DFT results

amorphous InGaZnO4 bearing 6.9 OH groups per square nanometer, surface In atom (bonded to 4 O, and to F of the adsorbate; 1.4 Å below the adsorbate-free surface's top heavy atom) beside intact adsorbed SiF4, at a coverage of 0.86/nm² by HSE06 ΔSCF on r2SCAN+rVV10 geometries (remark: its lab check passed, but had no case like this; one small patch, and a learned potential made the glass; the surface is metastable, as it has a lower form; a bond of the surface opens) => In 3d5/2 CLS relative to the substrate component 1.17 eV